DFT results

| crystal | method | log10 of the contact resistivity in Ω cm² |
|---|---|---|
| sulfur incorporated in place of silicon in amorphous Ti$_{0.50}$(Si,Ge)0.50 contacting the Si$_{0.5}$Ge$_{0.5}$ substrate (site 18, adjacent to 7 Ti and 2 Ge, wide sample 4) | a tunnelling model on r2SCAN (VASP, relaxed) | -9.04 |